First-principles data

monoclinic zirconia, $\mathrm{F_{i}}$–$\mathrm{H_{i}}$ center, charge -1, spin 1/2, about C1 symmetry, nucleus: Zr with 7 O at 2.08 to 2.27 Å, 3.24 Å from the atom with the most spin
functional: DFT-HSE06
remark: hardly checked against measurements for such a metal; this charge is never the stable one; the orbital term is left out, and may be large; the isotropic part lacks core polarization
Zr-91 spin-dipolar hyperfine constant A$_{dip}$ (A∥ = A$_{iso}$ + 2A_dip): -5.37 MHz